Calculated properties

Sr4Nb5O15 [C2/m, #12] / PBEsol+DMFT at 600 K, paramagnetic / mass renormalisation factor within DMFT: 1.20 / DMFT Sommerfeld coefficient per mole of formula units: 16.0 mJ/(mol K²) / largest single-axis instantaneous local moment from dynamical mean-field theory: 1.44 Bohr magnetons / largest screened local moment along one axis from paramagnetic DMFT: 0.10 Bohr magnetons / PM-state E_gap (DMFT): 0.0 eV
RuOs2O6 [Pbcn] / PBEsol+DMFT at 600 K, paramagnetic / mass renormalisation factor within DMFT: 1.09 / DMFT Sommerfeld coefficient per mole of formula units: 9.8 mJ/(mol K²) / largest single-axis instantaneous local moment from dynamical mean-field theory: 1.36 Bohr magnetons / largest screened local moment along one axis from paramagnetic DMFT: 0.19 Bohr magnetons / PM-state E_gap (DMFT): 0.0 eV
Sr3Nb5O15 [P4/mbm] / PBEsol+DMFT at 600 K, paramagnetic / mass renormalisation factor within DMFT: 1.10 / DMFT Sommerfeld coefficient per mole of formula units: 9.1 mJ/(mol K²) / largest single-axis instantaneous local moment from dynamical mean-field theory: 1.37 Bohr magnetons / largest screened local moment along one axis from paramagnetic DMFT: 0.08 Bohr magnetons / PM-state E_gap (DMFT): 0.0 eV
Ti4CN3 [R-3m, #166] / PBEsol+DMFT at 600 K, paramagnetic / mass renormalisation factor within DMFT: 1.17 / DMFT Sommerfeld coefficient per mole of formula units: 8.4 mJ/(mol K²) / equal-time local moment from DMFT: 1.46 Bohr magnetons / long-time local moment from DMFT: 0.07 Bohr magnetons / PM-state E_gap (DMFT): 0.0 eV